Computed values

According to MVS, a (0001) film of Pt2AuSn4 (about 9 Å thick (on the ordered crystal's own axes), with Ge for the outermost Sn) has a work function of 4.68 eV.